Computed values

According to LDA+U, KNaLiNiO2 in I-4m2 (remark: doubtful: it includes the strain energy of another functional's geometry) has a mixing enthalpy with respect to I4/mmm KNa2NiO2 and I4/mmm KLi2NiO2 of 40.26 meV/atom.